| Compound | Case | Theory | Remark | Result |
|---|---|---|---|---|
| oxygen vacancy in amorphous indium–gallium oxide (In:Ga atomic ratio 1:5) | averaged over samples | HISS + transition-state theory with r2SCAN prefactors | a learned potential made the glass; not checked against measurements | log10 of the defect's diffusivity in cm²/s (charge +2, at 100 °C) -23.5; log10 of the defect's diffusivity in cm²/s (charge +2, at 200 °C) -18.8; log10 of the defect's diffusivity in cm²/s (charge +2, at 300 °C) -15.8; log10 of the defect's diffusivity in cm²/s (charge +2, at 400 °C) -13.6 |
| a-InGaZnO<sub>4</sub> (cooled at 270 K/ps) with interstitial H | 168-atom supercell, sample 2 | HSE06 (relaxed in HSE06) + transition-state theory with r2SCAN prefactors | a learned potential made the glass; the activation energy is too high, to judge by measurements | log10 of the defect's diffusivity in cm²/s (charge +1, at 100 °C) -22.1; log10 of the defect's diffusivity in cm²/s (charge +1, at 200 °C) -17.7; log10 of the defect's diffusivity in cm²/s (charge +1, at 300 °C) -14.8; log10 of the defect's diffusivity in cm²/s (charge +1, at 400 °C) -12.7 |
| an O vacancy in amorphous In-Ga oxide (In:Ga = 1:2) | 180-atom sample no. 2 | HSE06 + transition-state theory with r2SCAN prefactors | a learned potential made the glass; not checked against measurements; corrected for the glass's own relaxation | log10 of the defect's diffusivity in cm²/s (charge +2, at 100 °C) -22.0; log10 of the defect's diffusivity in cm²/s (charge +2, at 200 °C) -17.7; log10 of the defect's diffusivity in cm²/s (charge +2, at 300 °C) -14.8; log10 of the defect's diffusivity in cm²/s (charge +2, at 400 °C) -12.8 |
| hydrogen interstitial (H_i) in a-In-Ga-Zn-O with In:Ga:Zn = 3:1:1 | 168-atom supercell, sample 6 | r2SCAN + transition-state theory | a learned potential made the glass; the activation energy is too high, to judge by measurements | log10 of the defect's diffusivity in cm²/s (charge +1, at 100 °C) -22.1; log10 of the defect's diffusivity in cm²/s (charge +1, at 200 °C) -17.8; log10 of the defect's diffusivity in cm²/s (charge +1, at 300 °C) -15.0; log10 of the defect's diffusivity in cm²/s (charge +1, at 400 °C) -13.0 |
| hydrogen interstitial (H_i) in a-In-Ga-Zn-O with In:Ga:Zn = 2:1:1 | averaged over samples | HISS + transition-state theory with r2SCAN prefactors | a learned potential made the glass; the activation energy is too high, to judge by measurements | log10 of the defect's diffusivity in cm²/s (charge +1, at 100 °C) -19.8; log10 of the defect's diffusivity in cm²/s (charge +1, at 200 °C) -15.9; log10 of the defect's diffusivity in cm²/s (charge +1, at 300 °C) -13.4; log10 of the defect's diffusivity in cm²/s (charge +1, at 400 °C) -11.6 |
| oxygen vacancy in amorphous indium–zinc oxide (In:Zn atomic ratio 2:1) | 168-atom supercell, sample 1 | HSE06 + transition-state theory with r2SCAN prefactors | a learned potential made the glass; not checked against measurements | log10 of the defect's diffusivity in cm²/s (charge +2, at 100 °C) -11.8; log10 of the defect's diffusivity in cm²/s (charge +2, at 200 °C) -9.3; log10 of the defect's diffusivity in cm²/s (charge +2, at 300 °C) -7.8; log10 of the defect's diffusivity in cm²/s (charge +2, at 400 °C) -6.8 |
| interstitial hydrogen in amorphous gallium zinc oxide (Ga:Zn = 1:1) | 162-atom supercell, sample 7 | HISS + transition-state theory with r2SCAN prefactors | a learned potential made the glass; the activation energy is too high, to judge by measurements | log10 of the defect's diffusivity in cm²/s (at 100 °C, Fermi level at the conduction band minimum, with trapping at charge -1) -24.7; log10 of the defect's diffusivity in cm²/s (at 200 °C, Fermi level at the conduction band minimum, with trapping at charge -1) -19.6; log10 of the defect's diffusivity in cm²/s (at 300 °C, Fermi level at the conduction band minimum, with trapping at charge -1) -16.3; log10 of the defect's diffusivity in cm²/s (at 400 °C, Fermi level at the conduction band minimum, with trapping at charge -1) -13.9 |
| interstitial hydrogen in amorphous gallium zinc oxide (Ga:Zn = 5:1) | 174-atom supercell, sample 7 | HSE06 + transition-state theory with r2SCAN prefactors | a learned potential made the glass; the activation energy is too high, to judge by measurements | log10 of the defect's diffusivity in cm²/s (at 100 °C, Fermi level at the conduction band minimum, with trapping at charge -1) -16.9; log10 of the defect's diffusivity in cm²/s (at 200 °C, Fermi level at the conduction band minimum, with trapping at charge -1) -13.6; log10 of the defect's diffusivity in cm²/s (at 300 °C, Fermi level at the conduction band minimum, with trapping at charge -1) -11.5; log10 of the defect's diffusivity in cm²/s (at 400 °C, Fermi level at the conduction band minimum, with trapping at charge -1) -10.0 |
| hydrogen interstitial (H_i) in a-In-Ga-Zn-O with In:Ga:Zn = 3:1:2 | 168-atom supercell, sample 6 | r2SCAN + transition-state theory | a learned potential made the glass; the activation energy is too high, to judge by measurements; the highest saddle's energy is only estimated; corrected for the glass's own relaxation | log10 of the defect's diffusivity in cm²/s (charge +1, at 100 °C) -17.3; log10 of the defect's diffusivity in cm²/s (charge +1, at 200 °C) -14.0; log10 of the defect's diffusivity in cm²/s (charge +1, at 300 °C) -11.9; log10 of the defect's diffusivity in cm²/s (charge +1, at 400 °C) -10.4 |
| oxygen vacancy in amorphous indium–zinc oxide (In:Zn atomic ratio 1:1) | 162-atom supercell, sample 1 | DD-PBE0 + transition-state theory with r2SCAN prefactors | a learned potential made the glass; not checked against measurements; corrected for the glass's own relaxation | log10 of the defect's diffusivity in cm²/s (charge +2, at 100 °C) -16.4; log10 of the defect's diffusivity in cm²/s (charge +2, at 200 °C) -13.2; log10 of the defect's diffusivity in cm²/s (charge +2, at 300 °C) -11.2; log10 of the defect's diffusivity in cm²/s (charge +2, at 400 °C) -9.8 |
| V_O in a-In-Ga-Zn-O (In:Ga:Zn = 1:2:1) | 171-atom supercell, sample 6 | HISS + transition-state theory with r2SCAN prefactors | a learned potential made the glass; not checked against measurements | log10 of the defect's diffusivity in cm²/s (at 100 °C, Fermi level at the conduction band minimum, with trapping at charge 0) -28.7; log10 of the defect's diffusivity in cm²/s (at 200 °C, Fermi level at the conduction band minimum, with trapping at charge 0) -22.7; log10 of the defect's diffusivity in cm²/s (at 300 °C, Fermi level at the conduction band minimum, with trapping at charge 0) -18.8; log10 of the defect's diffusivity in cm²/s (at 400 °C, Fermi level at the conduction band minimum, with trapping at charge 0) -16.0 |
| oxygen vacancy in amorphous indium–zinc oxide (In:Zn atomic ratio 1:2) | 156-atom supercell, sample 2 | r2SCAN + transition-state theory | a learned potential made the glass; not checked against measurements; corrected for the glass's own relaxation | log10 of the defect's diffusivity in cm²/s (charge +2, at 100 °C) -17.4; log10 of the defect's diffusivity in cm²/s (charge +2, at 200 °C) -13.7; log10 of the defect's diffusivity in cm²/s (charge +2, at 300 °C) -11.3; log10 of the defect's diffusivity in cm²/s (charge +2, at 400 °C) -9.6 |
| a-In<sub>2</sub>O<sub>3</sub>:H_i | 180-atom supercell, sample 5 | r2SCAN + transition-state theory | a learned potential made the glass; the activation energy is too high, to judge by measurements | log10 of the defect's diffusivity in cm²/s (charge +1, at 100 °C) -18.0; log10 of the defect's diffusivity in cm²/s (charge +1, at 200 °C) -14.4; log10 of the defect's diffusivity in cm²/s (charge +1, at 300 °C) -12.1; log10 of the defect's diffusivity in cm²/s (charge +1, at 400 °C) -10.5 |
| hydrogen interstitial (H_i) in a-In-Ga-Zn-O with In:Ga:Zn = 2:2:1 | 168-atom supercell, sample 8 | HSE06 + transition-state theory with r2SCAN prefactors | a learned potential made the glass; the activation energy is too high, to judge by measurements | log10 of the defect's diffusivity in cm²/s (charge +1, at 100 °C) -18.4; log10 of the defect's diffusivity in cm²/s (charge +1, at 200 °C) -14.7; log10 of the defect's diffusivity in cm²/s (charge +1, at 300 °C) -12.2; log10 of the defect's diffusivity in cm²/s (charge +1, at 400 °C) -10.5 |
| interstitial H in amorphous In-Ga oxide (In:Ga = 3:1) | 180-atom sample no. 5 | r2SCAN + transition-state theory | a learned potential made the glass; the activation energy is too high, to judge by measurements | log10 of the defect's diffusivity in cm²/s (charge +1, at 100 °C) -22.9; log10 of the defect's diffusivity in cm²/s (charge +1, at 200 °C) -18.3; log10 of the defect's diffusivity in cm²/s (charge +1, at 300 °C) -15.3; log10 of the defect's diffusivity in cm²/s (charge +1, at 400 °C) -13.2 |
| V_O in a-In-Ga-Zn-O (In:Ga:Zn = 1:1:2) | 162-atom supercell, sample 1 | HSE06 (relaxed in HSE06) + transition-state theory with r2SCAN prefactors | a learned potential made the glass; not checked against measurements; corrected for the glass's own relaxation | log10 of the defect's diffusivity in cm²/s (charge +2, at 100 °C) -18.5; log10 of the defect's diffusivity in cm²/s (charge +2, at 200 °C) -15.0; log10 of the defect's diffusivity in cm²/s (charge +2, at 300 °C) -12.9; log10 of the defect's diffusivity in cm²/s (charge +2, at 400 °C) -11.4 |
| hydrogen interstitial (H_i) in a-In-Ga-Zn-O with In:Ga:Zn = 5:1:3 | 168-atom supercell, sample 4 | r2SCAN + transition-state theory | a learned potential made the glass; the activation energy is too high, to judge by measurements | log10 of the defect's diffusivity in cm²/s (charge +1, at 100 °C) -19.6; log10 of the defect's diffusivity in cm²/s (charge +1, at 200 °C) -15.9; log10 of the defect's diffusivity in cm²/s (charge +1, at 300 °C) -13.5; log10 of the defect's diffusivity in cm²/s (charge +1, at 400 °C) -11.9 |
| interstitial hydrogen in amorphous indium gallium oxide (In:Ga = 2:1) | 180-atom supercell, sample 1 | HISS + transition-state theory with r2SCAN prefactors | a learned potential made the glass; the activation energy is too high, to judge by measurements | log10 of the defect's diffusivity in cm²/s (charge +1, at 100 °C) -18.5; log10 of the defect's diffusivity in cm²/s (charge +1, at 200 °C) -14.8; log10 of the defect's diffusivity in cm²/s (charge +1, at 300 °C) -12.5; log10 of the defect's diffusivity in cm²/s (charge +1, at 400 °C) -10.9 |
| oxygen vacancy in amorphous gallium–zinc oxide (Ga:Zn atomic ratio 2:1) | 168-atom supercell, sample 6 | r2SCAN + transition-state theory | a learned potential made the glass; not checked against measurements | log10 of the defect's diffusivity in cm²/s (at 100 °C, Fermi level at the conduction band minimum, with trapping at charge 0) -25.6; log10 of the defect's diffusivity in cm²/s (at 200 °C, Fermi level at the conduction band minimum, with trapping at charge 0) -20.1; log10 of the defect's diffusivity in cm²/s (at 300 °C, Fermi level at the conduction band minimum, with trapping at charge 0) -16.6; log10 of the defect's diffusivity in cm²/s (at 400 °C, Fermi level at the conduction band minimum, with trapping at charge 0) -14.1 |
| V_O in a-In-Ga-Zn-O (In:Ga:Zn = 1:3:6) | 154-atom supercell, sample 5 | HSE06 + transition-state theory with r2SCAN prefactors | a learned potential made the glass; not checked against measurements | log10 of the defect's diffusivity in cm²/s (at 100 °C, Fermi level at the conduction band minimum, with trapping at charge 0) -23.7; log10 of the defect's diffusivity in cm²/s (at 200 °C, Fermi level at the conduction band minimum, with trapping at charge 0) -18.9; log10 of the defect's diffusivity in cm²/s (at 300 °C, Fermi level at the conduction band minimum, with trapping at charge 0) -15.8; log10 of the defect's diffusivity in cm²/s (at 400 °C, Fermi level at the conduction band minimum, with trapping at charge 0) -13.7 |
| a-Ga<sub>2</sub>O<sub>3</sub>:H_i | 180-atom supercell, sample 2 | HISS + transition-state theory with r2SCAN prefactors | a learned potential made the glass; the activation energy is too high, to judge by measurements | log10 of the defect's diffusivity in cm²/s (charge +1, at 100 °C) -18.3; log10 of the defect's diffusivity in cm²/s (charge +1, at 200 °C) -14.6; log10 of the defect's diffusivity in cm²/s (charge +1, at 300 °C) -12.3; log10 of the defect's diffusivity in cm²/s (charge +1, at 400 °C) -10.6 |
| hydrogen interstitial (H_i) in a-In-Ga-Zn-O with In:Ga:Zn = 3:2:1 | 174-atom supercell, sample 3 | r2SCAN + transition-state theory | a learned potential made the glass; the activation energy is too high, to judge by measurements | log10 of the defect's diffusivity in cm²/s (charge +1, at 100 °C) -18.8; log10 of the defect's diffusivity in cm²/s (charge +1, at 200 °C) -14.8; log10 of the defect's diffusivity in cm²/s (charge +1, at 300 °C) -12.2; log10 of the defect's diffusivity in cm²/s (charge +1, at 400 °C) -10.4 |
| interstitial H in amorphous In-Ga oxide (In:Ga = 1:1) | 180-atom sample no. 3 | DD-PBE0 + transition-state theory with r2SCAN prefactors | a learned potential made the glass; the activation energy is too high, to judge by measurements | log10 of the defect's diffusivity in cm²/s (charge +1, at 100 °C) -20.1; log10 of the defect's diffusivity in cm²/s (charge +1, at 200 °C) -15.9; log10 of the defect's diffusivity in cm²/s (charge +1, at 300 °C) -13.3; log10 of the defect's diffusivity in cm²/s (charge +1, at 400 °C) -11.4 |
| oxygen vacancy in amorphous indium–zinc oxide (In:Zn atomic ratio 1:5) | 150-atom supercell, sample 6 | HSE06 (relaxed in HSE06) + transition-state theory with r2SCAN prefactors | a learned potential made the glass; not checked against measurements | log10 of the defect's diffusivity in cm²/s (charge +2, at 100 °C) -16.4; log10 of the defect's diffusivity in cm²/s (charge +2, at 200 °C) -13.3; log10 of the defect's diffusivity in cm²/s (charge +2, at 300 °C) -11.3; log10 of the defect's diffusivity in cm²/s (charge +2, at 400 °C) -10.0 |